DFT results

RPBE//rev-vdW-DF2 run on decomposition of surface-bound CH3CH2CHC to surface-bound CH2CH2CHC and hydrogen adatom on Rh(211) finished: Ea from the adsorbed reactant = 0.75 eV
optB88-vdW//rev-vdW-DF2 run on elementary step Ti(C2H4)Cl3* + * → TiCl3* + C2H4* on Al-terminated Al3Ti(110) (remark: the same calculation in rev-vdW-DF2 missed its lab check) finished: Ea from the adsorbed reactant = 0.57 eV
optB88-vdW//rev-vdW-DF2 run on decomposition of surface-bound CH2N to surface-bound CH2 and nitrogen adatom on Cu(111) (remark: the same calculation in rev-vdW-DF2 missed its lab check) finished: Ea from the adsorbed reactant = 2.37 eV
RPBE//rev-vdW-DF2 run on reaction CoCp2* → Co(cyclo[CCHCHCHCH])(Cp)* + H* on Co/Si-terminated CoSi(100) precovered with 20.5 Co per nm², 1.56 nm² of surface per periodic cell (remark: may include the slab's own magnetism; it may split as it lands) finished: Ea from the adsorbed reactant = 1.09 eV
r2SCAN+rVV10//rev-vdW-DF2 run on reaction Rh(acac)(CO)* → Rh(acac)* + CO* on Al/Rh-terminated RhAl(110), acac: acetylacetonate (remark: the same calculation in rev-vdW-DF2 missed its lab check; an earlier saddle may be higher) finished: Ea from the adsorbed reactant = 0.43 eV
optB88-vdW//rev-vdW-DF2 run on the reaction cyclo[CH(SiH2)CHCHCHCH]* → cyclo[CH(SiH)CHCHCHCH]* + H* on Si-terminated NbSi2(10-12) (remark: the same calculation in rev-vdW-DF2 missed its lab check) finished: Ea from the adsorbed reactant = 0.84 eV
RPBE//rev-vdW-DF2 run on reaction cyclo[C(CH)CCHCHCH]* → cyclo[CCCHCHCH]* + CH* on Al/Sc-terminated Al3Sc(111) finished: Ea from the adsorbed reactant = 1.29 eV
RPBE//rev-vdW-DF2 run on the reaction Al(CH3CH(CH2)CH3)Cl2* → AlCl2* + CH3CH(CH2)CH3* on Al/Ir-terminated IrAl(110) (remark: an earlier saddle may be higher) finished: Ea from the adsorbed reactant = 0.18 eV, apparent activation barrier, referenced to the gas-phase reactant = -0.59 eV
RPBE//rev-vdW-DF2 run on elementary step CH2C(C)C* + * → CH2CC* + C* on Ru(0001) finished: Ea from the adsorbed reactant = 0.29 eV
optB88-vdW//rev-vdW-DF2 run on elementary step *Al(CH3CH(CH2)CH3)3F → *Al(CH3CH(CH2)CH3)3 + *F over the Al-terminated RuAl (100) facet (remark: the same calculation in rev-vdW-DF2 missed its lab check; only an estimate, as no saddle converged) finished: Ea from the adsorbed reactant = 1.83 eV
r2SCAN+rVV10//rev-vdW-DF2 run on the reaction CH2NH2* → CH2NH* + H* on Si/Ti-terminated C54-TiSi2(131) (axes a < b < c) (remark: the same calculation in rev-vdW-DF2 missed its lab check) finished: Ea from the adsorbed reactant = 1.01 eV
RPBE//rev-vdW-DF2 run on splitting of surface-bound AlI3 into surface-bound AlI2 and I on the Al/Ni-terminated (110) face of NiAl already carrying 12.8 adsorbed aluminum atoms per square nanometer, 0.94 nm² of surface per periodic cell finished: Ea from the adsorbed reactant = 0.21 eV, apparent activation barrier, referenced to the gas-phase reactant = -0.71 eV
rev-vdW-DF2 run on cyclo[C(CH)CHCHCHCHCH]* → cyclo[C(C)CHCHCHCHCH]* + H* on Mo(110) (remark: this method missed its lab check) finished: Ea from the adsorbed reactant = 0.58 eV
r2SCAN+rVV10//rev-vdW-DF2 run on the reaction AlBrI2* → AlI2* + Br* on Al-terminated γ-TiAl(110) (remark: the same calculation in rev-vdW-DF2 missed its lab check; the slab's lower magnetic state isn't used) finished: Ea from the adsorbed reactant = 0.09 eV, apparent activation barrier, referenced to the gas-phase reactant = -2.27 eV
r2SCAN+rVV10//rev-vdW-DF2 run on decomposition of surface-bound CHCHCHCHC to surface-bound CHCHCCHC and hydrogen adatom on Co(0001) (remark: the same calculation in rev-vdW-DF2 missed its lab check; its magnetic state may differ from rev-vdW-DF2's) finished: Ea from the adsorbed reactant = 0.66 eV
optB88-vdW//rev-vdW-DF2 run on the reaction SiCl3N(C(CH3)(NCH(CH3)2))(CH(CH3)2)* → iPr-amd* + SiCl3* on Ni/Si-terminated NiSi(111), iPr-amd: N,N'-diisopropylacetamidinate (remark: the same calculation in rev-vdW-DF2 missed its lab check; a lower, chelated state may have been missed; only an estimate, as no saddle converged) finished: Ea from the adsorbed reactant = 1.17 eV